Computed values

Task: estimate the r2SCAN on HSE06 geometries result for a germanium-on-yttrium substitution paired with a germanium-on-yttrium substitution in cubic yttrium(III) oxide [#206] (net charge +1, electron spin 1/2, host Y sites with 6 bonds to O averaging 2.28 Å and 6 averaging 2.28 Å, symmetry close to C1) (remark: this charge is never the stable one).
Answer: net spin on all the Ge atoms 0.48 electrons, net spin on all the O atoms 0.48 electrons and net spin on all the Y atoms 0.04 electrons